Computed values

We ran rev-vdW-DF2 on FeNbTe4 (space group Pm) (-3% biaxial strain in the (001) plane) (remark: doubtful) and found that its energy relative to the unstrained cell is 15.17 meV/atom. We ran revPBE on orthorhombic lithium sulphate (space group Cmcm) and found that its hole mass (harmonic mean over directions) is 2.319 m_e. When orthorhombic InCuSe (space group Cmme) is calculated with PBE+U, the density of states at the Fermi level is 0.216 states/eV per atom. When TaReSe4 (space group P-6m2) is calculated with PBE+D3(BJ), the density is 9.313 g/cm³, the mean distance to the nearest neighbour is 2.554 Å, the lattice constant a is 3.385 Å, the lattice constant c is 12.28 Å and the mean distance from the Re site to its 6 nearest neighbours is 2.522 Å.